First-principles data

Within DFT (r2SCAN), ScRu<sub>2</sub>Ga<sub>2</sub> intermetallic (space group No. 127) is found to have a lattice parameter along the a axis of 7.074 angstrom, a c of 3.023 angstrom, a density of 8.487 g/cm3, a ⟨d<sub>NN</sub>⟩ of 2.582 angstrom and a shortest interatomic contact of 2.534 angstrom. Within PET-MAD-S 1.6 (machine-learned potential), Cs<sub>2</sub>N<sub>3</sub>Cl (space group No. 127) is found to have a formation energy of -0.91 eV atom⁻¹. Within r2SCAN+rVV10, a (010)-oriented surface of vanadium carbide (V<sub>3</sub>C<sub>2</sub>) (space group No. 63) (13.9 Å film) is found to have a work function Φ of 4.75 eV. Cu3AsS4 (space group P-43m) was studied in DFT (LDA), where its near-Fermi-level density of states (DOS, window half-width ≈ 0.4 eV) equals 0.381 states/eV per atom. Within PET-OMAD-S (machine-learned potential), a (10-10)-oriented surface of Ti<sub>2</sub>NbAl<sub>3</sub> intermetallic (space group No. 164) (7.8 Å film) is found to have a surface energy per unit area of 2.03 J/m². Within hybrid DFT (HSE06), Mo substituting for Ca in Ca4Al6O13 (space group I-43m) (1 in 8) is found to have a computed widest DOS gap near the Fermi level E<sub>F</sub> of 2.452 eV, a computed HOMO-LUMO energy gap ΔE<sub>HL</sub> of 1.369 eV, a M<sub>tot</sub> per cell of 2 μB and a maximum site-projected spin moment of 1.366 μB. Within DFT-PBEsol, a neutral missing O atom (next to 3 Pt) in a sheet of tin platinum oxide (SnPt<sub>2</sub>O<sub>6</sub>) (27-atom cell, from the pure elements) is found to have an energy of formation of 2.44 eV. A (100)-oriented surface of TiMo<sub>2</sub>Al<sub>2</sub> intermetallic (space group No. 127) (13.5 Å film) was studied in DFT (r2SCAN), where its surface energy per unit area equals 2.82 J/m². Within DFT (r2SCAN), MnFeCu4Ga6 (space group I4/mmm) is found to have a near-Fermi-level density of states (DOS, window half-width ≈ 0.4 eV) of 0.360 states/eV per atom, a spin polarisation in the vicinity of the Fermi level of -25.07 % and a maximum site-projected spin moment of 3.329 μB. Within DFT (r2SCAN), a neutral missing Be atom (site 1 of 4) in beryllium cadmium zinc telluride (Be<sub>4</sub>CdZn<sub>3</sub>Te<sub>8</sub>) (space group No. 156) (48-atom cell) is found to have a mean radial shift ⟨Δr⟩ of the defect's first neighbours (negative if inward) of 0.086 angstrom and a largest atomic shift in the host crystal of 0.208 angstrom. A neutral Ca vacancy (site 2 of 2) in Ca2Au2PSb (space group P3m1) (24-atom cell) was studied in r2SCAN+SOC (remark: doubtful), where its near-Fermi-level density of states (DOS, window half-width ≈ 0.4 eV) equals 0.272 states/eV per atom. Within rev-vdW-DF2, a (010)-oriented surface of Ta<sub>5</sub>Sn intermetallic (space group No. 65) (20.5 Å film) (remark: doubtful: it includes the strain energy of another functional's geometry) is found to have a surface energy per unit area of 3.18 J/m². Within DFT (r2SCAN), Zn substituting for Ag (next to 5 Ag and 7 Au) in Au7Ag5 (space group C2/m) (1 in 15) (remark: doubtful) is found to have a near-Fermi-level density of states (DOS, window half-width ≈ 0.4 eV) of 0.232 states/eV per atom. Within DFT-PBEsol, Cd substituting for Sn in Hf<sub>3</sub>C<sub>2</sub>Sn (space group No. 194) (1 in 6) is found to have a substitution energy E<sub>sub</sub> of 0.64 eV. The (10-10) surface of CaCuIn (space group P-62m) (19.1 Å film) was studied in DFT-PBEsol (remark: doubtful), where its near-Fermi-level density of states (DOS, window half-width ≈ 0.2 eV) equals 0.547 states/eV per atom. In2B3N5 (space group Cm) was studied in hybrid DFT (HSE06), where its computed widest DOS gap near the Fermi level E<sub>F</sub> equals 1.337 eV and its computed HOMO-LUMO energy gap ΔE<sub>HL</sub> equals 1.337 eV. Within DFT (r2SCAN), a (001)-oriented surface of titanium tantalum silicide (Ti<sub>2</sub>TaSi<sub>6</sub>) (space group No. 21) (19.6 Å film) is found to have a work function Φ of 3.83 eV. Within hybrid DFT (HSE06), YScIrNi intermetallic (space group No. 216) is found to have a computed band gap of 0.00 eV. A (100)-oriented surface of potassium copper vanadium sulfide (K<sub>2</sub>CuVS<sub>4</sub>) (space group No. 70) (4.0 Å film) was studied in r2SCAN+rVV10, where its maximum site-projected spin moment equals 2.283 μB. NbWMo<sub>2</sub> intermetallic (space group No. 123) was studied in r2SCAN-L, where its near-Fermi-level density of states (DOS, window half-width ≈ 0.4 eV) equals 0.506 states/eV per atom. Within GFN1-xTB (tight binding), In<sub>3</sub>Al<sub>3</sub>NP<sub>5</sub> (space group No. 156) is found to have an elastic stiffness constant C<sub>44</sub> of 23.04 GPa, a ν (Hill average) of 0.322 and a Vickers hardness H<sub>V</sub> from an empirical formula of 4.250 GPa. SiBiTe<sub>3</sub> (space group No. 162) was studied in BEEF-vdW, where its bulk modulus equals 11 GPa. A neutral Mg vacancy (next to 2 Al and 10 Mg) in Mg14AlSn (space group P312) (48-atom cell) was studied in optB88-vdW, where its near-Fermi-level density of states (DOS, window half-width ≈ 0.4 eV) equals 0.447 states/eV per atom. BaSrRu2Te2O12 (space group C2) was studied in DFT (r2SCAN) (remark: doubtful), where its conduction-band effective mass equals 3.53 m0.